gas-phase dissociative electron attachment e⁻ + ZnMeF → ZnMe⁻ + F / r²SCAN-D4//ωB97X-D3(BJ) (remark: not checked against measurements) / thermodynamic energy threshold E_thr at 0 K 4.76 eV
HfO2 in the antipolar orthorhombic Pbca structure with a non-compensated O vacancy content of 3.12% (per O site), in-plane lattice fixed to that of the (001)-oriented polar phase under 0% biaxial strain, own lowest-energy orientation, Hf32O62 supercell / DFT-r2SCAN (remark: not checked against measurements) / energy relative to the polar orthorhombic Pca2_1 film -15.9 meV per formula unit
substrate-free HfO2 film with a thickness of 8 cation layers, cut parallel to the (011) plane of the polar Pca21 crystal, polar c axis, F⁻ adsorption on the positive face and F-for-O substitution on the negative face, 2 of each per 37 Å² surface cell / PBEsol on r²SCAN+rVV10 geometries (remark: not checked against measurements; includes the effect of the field from its faces' net charge; it may have no barrier to the lower form; rough, as the bare film leaves this phase; only metastable) / per-pair energy of placing charges on the bare film's surfaces by reaction with HF and elimination of H2O (negative means energetically favourable) -1.416 eV
Si, rhodium interstitial, M_tot = 2 μ_B at q = +1, M_tot = 1 μ_B at q = 0 / DFT-HSE06 / generalised configuration coordinate offset ΔQ between the +1 and 0 charge states 1.67 amu^½ Å / ΔR_max between charge states +1 and 0 0.14 angstrom
gas-phase reaction AlCpCl2 → AlCl2 + Cp / r²SCAN+rVV10//PBE0-D3(BJ) (remark: not checked against measurements) / heat of reaction, ΔH, at 298 K 321.9 kJ mol⁻¹
gas-phase electron–O2CH collision process yielding the HCO⁺ fragment ion, a neutral O atom and 2 free electrons, parent molecule: the neutral radical of the formato ligand / PBE0-D3(BJ)//ωB97X-D3(BJ) (remark: not checked against measurements) / thermodynamic energy threshold E_thr at 0 K 12.80 eV
amorphous InGaZnO4 with a low mass density of 5.24 g cm⁻³, In atom (bonded to 5 O; 3.81 Å from the defect) at an O vacancy holding two H (charge +2; as one H on metal and a hydroxyl; the missing O was bonded to 2 In and 1 Ga; nearest metals Ga at 1.8 Å, In at 2.3 Å, In at 2.4 Å, Ga at 3.2 Å and In at 3.4 Å) / DFT-r2SCAN (remark: not checked against measurements; a learned potential made the glass; without the cell's charged background, about 0.2 eV higher per unit of positive charge; with the core hole its sign may differ) / initial-state contribution to the In 1s binding energy shift from the average over In atoms in the defect-free film 0.41 eV / initial-state chemical shift of the In 1s XPS binding energy from the same atom's defect-free value 0.07 eV
gaseous SiF4, 10 Pa in 100 Pa N2 / unimolecular rate theory on ωB97M(2)//PBE0-D3(BJ) (remark: the same calculation in ωB97M-V missed its lab check on main-group rates) / log10 of the upper limit to the total single-step unimolecular decomposition rate in s⁻¹ at 100 °C -76.6 / log10 of the upper limit to the total single-step unimolecular decomposition rate in s⁻¹ at 200 °C -56.8 / log10 of the upper limit to the total single-step unimolecular decomposition rate in s⁻¹ at 300 °C -44.1 / log10 of the upper limit to the total single-step unimolecular decomposition rate in s⁻¹ at 400 °C -35.3